Simulation summary

reaction Me-amd* → CH3NC(CH3)NCH2* + H* on Al-terminated RuAl(100), Me-amd: N,N'-dimethylacetamidinate
functional: r2SCAN+rVV10//rev-vdW-DF2
remark: the same calculation in rev-vdW-DF2 missed its lab check
forward activation barrier from the adsorbed reactant: 1.66 eV

elementary step CH2N* + * → CH2* + N* on Ru(10-15)
functional: rev-vdW-DF2
remark: this method missed its lab check
forward activation barrier from the adsorbed reactant: 0.89 eV

the reaction Ti(N(CH3)2)(NH3)(Cp)* → Ti(HN(CH3)2)(NH2)(Cp)* on N/Ti-terminated TiN(100)
functional: r2SCAN+rVV10//rev-vdW-DF2
remark: the same calculation in rev-vdW-DF2 missed its lab check; further bonds break past the saddle
forward activation barrier from the adsorbed reactant: 1.02 eV

reaction Mo((CH3)3CN)* → Mo(CH3C(CH2)(CH3)N)* + H* on Mo(111)
functional: optB88-vdW//rev-vdW-DF2
remark: the same calculation in rev-vdW-DF2 missed its lab check
forward activation barrier from the adsorbed reactant: 0.88 eV

the reaction BH2N(C(CH3)(NCH3))(CH3)* → Me-amd* + BH2* on Rh(111), Me-amd: N,N'-dimethylacetamidinate
functional: rev-vdW-DF2
remark: this method missed its lab check
forward activation barrier from the adsorbed reactant: 0.81 eV
transition-state energy referenced to the vapor-phase reactant: -2.01 eV

reaction CH3C* → CH2C* + H* on Si-terminated ZrSi2(021) (axes c < a < b)
functional: optB88-vdW//rev-vdW-DF2
remark: the same calculation in rev-vdW-DF2 missed its lab check
forward activation barrier from the adsorbed reactant: 0.83 eV

the reaction Al(N(CH3)2)2* → Al(N(CH3)2)* + N(CH3)2* on Al-terminated γ-TiAl(110)
functional: RPBE//rev-vdW-DF2
forward activation barrier from the adsorbed reactant: 0.98 eV

*CH3OH → *CH2OH + *H on TaSi2(10-12) (Si-terminated)
functional: rev-vdW-DF2
remark: this method missed its lab check
forward activation barrier from the adsorbed reactant: 1.32 eV
transition-state energy referenced to the vapor-phase reactant: 0.73 eV

surface reaction P2_ads → 2 P_ads at the Al/Rh-terminated (110) surface of RhAl
functional: RPBE//rev-vdW-DF2
remark: an adsorbate's atoms are at most weakly bonded to each other
forward activation barrier from the adsorbed reactant: 0.86 eV

reaction Co(iPr-dad)* → Co* + iPr-dad* on Si-terminated CoSi2(111), iPr-dad: 1,4-diisopropyl-1,4-diazabutadiene
functional: optB88-vdW//rev-vdW-DF2
remark: the same calculation in rev-vdW-DF2 missed its lab check; the saddle has no imaginary mode on a rigid slab; the surface itself rearranges; a much lower path may exist; DFT didn't follow the whole path
forward activation barrier from the adsorbed reactant: 1.29 eV

the reaction NH2* → NH* + H* on Ir(211)
functional: optB88-vdW//rev-vdW-DF2
remark: the same calculation in rev-vdW-DF2 missed its lab check
forward activation barrier from the adsorbed reactant: 1.44 eV

cyclo[C(CH2CH3)(SiCl3)CHCHCHCH](ads) → cyclo[C(CH2CH3)(SiCl2)CHCHCHCH](ads) + Cl(ads) on the Ni-terminated (100) surface of δ-Ni2Si, indexed with b < a < c
functional: rev-vdW-DF2
remark: this method missed its lab check
forward activation barrier from the adsorbed reactant: 0.69 eV
transition-state energy referenced to the vapor-phase reactant: -1.33 eV

reaction AlH3(N(CH3)3)* → AlH2(N(CH3)3)* + H* on Al-terminated θ-CuAl2(001) precovered with 21.9 Cu per nm², 1.46 nm² cell
functional: rev-vdW-DF2
remark: this method missed its lab check on clean surfaces' barriers; the surface itself rearranges; the layer rearranges into a lower form than its reference; an adsorbed state may be short-lived; it may split as it lands; the layer has a lower arrangement that the search missed; the barrier may be far too high, as the path may not begin at the reactant's lowest pose; counts from the reactant's rearranged layer; the top may be too high, as its layer is in a higher form than the reactant's; the layer is metastable
forward activation barrier from the adsorbed reactant: 0.45 eV

elementary step Co(CH2CHCH2)* + * → Co(CH2CHCH)* + H* on Co(0001)
functional: RPBE//rev-vdW-DF2
forward activation barrier from the adsorbed reactant: 0.70 eV

elementary step CHCHCCH* + * → CHCCHC* + H* on Cu(111)
functional: rev-vdW-DF2
remark: this method missed its lab check
forward activation barrier from the adsorbed reactant: 1.67 eV

elementary step CH2CC* + * → CHCC* + H* on Ni(111)
functional: r2SCAN+rVV10//rev-vdW-DF2
remark: the same calculation in rev-vdW-DF2 missed its lab check
forward activation barrier from the adsorbed reactant: 0.97 eV

decomposition of adsorbed SiClN(C(CH3)(NCH3))(CH3) to adsorbed SiN(C(CH3)(NCH3))(CH3) and an adsorbed chlorine atom on the silicon-terminated (111) surface of NiSi2
functional: r2SCAN+rVV10//rev-vdW-DF2
remark: the same calculation in rev-vdW-DF2 missed its lab check
forward activation barrier from the adsorbed reactant: 0.62 eV

elementary step Mo(PF3)6* + * → Mo(PF3)5* + PF3* on tetragonal MoSi2(112) with Si termination
functional: rev-vdW-DF2
remark: this method missed its lab check
forward activation barrier from the adsorbed reactant: 1.35 eV
transition-state energy referenced to the vapor-phase reactant: 0.83 eV

elementary step CH3C(CH3)OH* + * → CH3C(CH3)O* + H* on W(110)
functional: rev-vdW-DF2
remark: this method missed its lab check
forward activation barrier from the adsorbed reactant: 0.58 eV

reaction Sc(cyclo[CCHCHCHCH])CpCl* → ScCpCl* + cyclo[CCHCHCHCH]* on Al/Sc-terminated Al3Sc(111)
functional: optB88-vdW//rev-vdW-DF2
remark: the same calculation in rev-vdW-DF2 missed its lab check
forward activation barrier from the adsorbed reactant: 0.65 eV

dissociation of adsorbed cyclo[CH(SiI)CHCHCHCH] into adsorbed Cp and SiI on Si-terminated PtSi(011) (lattice parameters b < a < c)
functional: r2SCAN+rVV10//rev-vdW-DF2
remark: the same calculation in rev-vdW-DF2 missed its lab check
forward activation barrier from the adsorbed reactant: 0.82 eV

the reaction CCCCC* → CCC* + C2* on Al/Ir-terminated IrAl(110)
functional: optB88-vdW//rev-vdW-DF2
remark: the same calculation in rev-vdW-DF2 missed its lab check
forward activation barrier from the adsorbed reactant: 1.25 eV

dissociation of adsorbed CH3Cl into adsorbed CH3 and Cl on the Ni/Si-terminated NiSi(111) surface
functional: optB88-vdW//rev-vdW-DF2
remark: the same calculation in rev-vdW-DF2 missed its lab check
forward activation barrier from the adsorbed reactant: 0.43 eV
transition-state energy referenced to the vapor-phase reactant: 0.01 eV

surface step NH2(ads) → NH(ads) + H(ads) on CsCl-structured RuSi(110) with mixed Ru/Si termination
functional: r2SCAN+rVV10//rev-vdW-DF2
remark: the same calculation in rev-vdW-DF2 missed its lab check
forward activation barrier from the adsorbed reactant: 0.97 eV